Simulation summary

crystal  system  method  remark  vertical level above valence band of amorphous Al2O3 (charge -1 to 0) [eV]  relaxation energy after the vertical transition (charge -1 to 0) [eV]  mass-weighted displacement ΔQ between the charge states (0/-1) [amu^½ Å]
O vacancy in the vicinity of the a-SiO₂/a-Al₂O₃ interface  site in the amorphous Al₂O₃ film, 2.1 Å off interface 2, CN = 3 (Al)  HSE06  one site in one model; a metastable level; the glass itself may hold the carrier; this method missed its lab check; includes rebonding  3.24  1.93  8.0